Calculated properties

compound & symmetry & method & remark & result \\
\hline
LaMn2 & Fd-3m & vdW-DF & not the ground state & second-order elastic constant C$_{44}$ 16.08 GPa; largest single-site spin moment (m$_{max}$) 3.163 Bohr magnetons; Hill-averaged Poisson ratio 0.296; v$_{L}$ (polycrystal) 2.949 km/s; aggregate shear-wave velocity V$_{S}$ 1.587 km/s; elastic-constant Debye temperature T$_{D}$ 192.2 K \\
MnAuAg & I4mm & PET-OMat-S (machine-learned potential) & - & second-order elastic constant C$_{44}$ 57.73 GPa; Hill-averaged Poisson ratio 0.398 \\
AgCuCdSiSe4 & I-4 & PET-OMat-S (machine-learned potential) & - & second-order elastic constant C$_{44}$ 25.95 GPa; Hill-averaged Poisson ratio 0.337; v$_{L}$ (polycrystal) 3.906 km/s; aggregate shear-wave velocity V$_{S}$ 1.936 km/s; elastic-constant Debye temperature T$_{D}$ 222.3 K \\
LiMn3C & Pm-3m & DFT (PBEsol) & - & second-order elastic constant C$_{44}$ 47.60 GPa; largest single-site spin moment (m$_{max}$) 2.017 Bohr magnetons; Hill-averaged Poisson ratio 0.314; v$_{L}$ (polycrystal) 6.731 km/s; aggregate shear-wave velocity V$_{S}$ 3.505 km/s; elastic-constant Debye temperature T$_{D}$ 526.1 K \\
Zn2Hg2STe3 & R3m & Stillinger-Weber (force field) & - & second-order elastic constant C$_{44}$ 17.56 GPa; Hill-averaged Poisson ratio 0.342; v$_{L}$ (polycrystal) 3.321 km/s; aggregate shear-wave velocity V$_{S}$ 1.627 km/s; elastic-constant Debye temperature T$_{D}$ 177.8 K \\
Mn$_{4}$Co$_{3}$Pt & P4/mmm & PET-OMat-S (machine-learned potential) & - & second-order elastic constant C$_{44}$ 107.3 GPa; Hill-averaged Poisson ratio 0.329; v$_{L}$ (polycrystal) 5.626 km/s; aggregate shear-wave velocity V$_{S}$ 2.842 km/s; elastic-constant Debye temperature T$_{D}$ 408.4 K \\
Cd2PbSiBi4 & I-42m & PET-OMat-S (machine-learned potential) & - & second-order elastic constant C$_{44}$ 16.63 GPa; Hill-averaged Poisson ratio 0.357; v$_{L}$ (polycrystal) 2.540 km/s; aggregate shear-wave velocity V$_{S}$ 1.198 km/s; elastic-constant Debye temperature T$_{D}$ 119.1 K \\
tantalum phosphide & P6$_{3}$/mmc & PET-OMAD-S (machine-learned potential) & - & second-order elastic constant C$_{44}$ 28.12 GPa; Hill-averaged Poisson ratio 0.421 \\